Computed values

Q: What does HSE06 give for scandium ad-atom on a single freestanding sheet of 2H-phase MoSe2 (remark: the same atoms are lower as another defect; not checked against measurements)?
A: The charge-neutral formation energy, hcp Sc reference is 2.34 eV.

Task: estimate the rev-vdW-DF2 result for S adatom on a freestanding 1T-phase PtSe2 monolayer (remark: depends on the cell's size; not checked against measurements).
Answer: formation enthalpy of the neutral defect relative to α-S 0.43 eV